Calculated properties

At the SevenNet-0 (machine-learned potential) level, Sr₂PbTiO₆ (strontium lead titanium oxide) (P4/mmm) (remark: without LO-TO splitting) shows a highest zone-center phonon of 723 cm⁻¹. At the SevenNet-0 (machine-learned potential) level, Ca₂Br₃I (P6̄m2) (remark: without LO-TO splitting) shows a highest zone-center phonon of 205 cm⁻¹. According to PBE0, bismuth chromite (R32) has a calculated band gap of 2.91 eV. Experiment gives BiCrO3 (C2/c) a band gap of 2.7 eV (approximate value). According to DFT (PBEsol), WMoSi₄ (tungsten molybdenum silicide) (P2) has a lattice constant a of 4.580 Å, a lattice constant b of 6.591 Å, a lattice constant c of 7.937 Å, a density of 8.153 g/cm³, a mean distance to the nearest neighbour of 2.556 Å and a β of the conventional cell of 90.02 °. According to DFT (PBE), Cu₂GaAlO₄ (copper gallium aluminum oxide) (P2/m) (at 7.5 gigapascals) (remark: doubtful) has a hole mass (harmonic mean over directions) of 1.043 m_e. At the rev-vdW-DF2 level, GaHgSSe (R3m) (in the unit cell of InGaSSe) shows a density of states within about 0.2 eV of the Fermi level of 0.618 states/eV per atom. According to DFT (LDA), TlInGeCl3I3 (R3m) (-3% biaxial strain in the (0001) plane) has a volume of 28.8 Å³ per atom. At the LAK level, ScTi₂BiO₆ (scandium titanium bismuth oxide) (R3) (in the unit cell of ScAl₂BiO₆) shows a magnetic moment of 0.20 μB per atom. According to WC, Mg₂Pt intermetallic (P6₂22) ((101̄0) plane strained biaxially by -2%) has a density of states within about 0.4 eV of the Fermi level of 0.328 states/eV per atom. According to DFT (PBEsol), a two-dimensional crystal of AsNbSe₄ has a mean in-plane Young's modulus of the sheet of 49.54 N/m. At the DFT (r2SCAN) level, VMoN₂ (vanadium molybdenum nitride) (R3̄m) (in the unit cell of ZrMoN₂) (remark: doubtful) shows a density of states within about 0.2 eV of the Fermi level of 0.875 states/eV per atom, a mean Fermi velocity of 2.212 10⁵ m/s, a spin polarisation near the Fermi level of 29.23 % and a largest spin moment on one atom of 1.939 μB. At the revPBE level, diamond cubic Si (Fd-3m) shows a calculated band gap of 0.68 eV. Experiment gives Si (Fd-3m) a band gap of 1.1 eV (crystalline).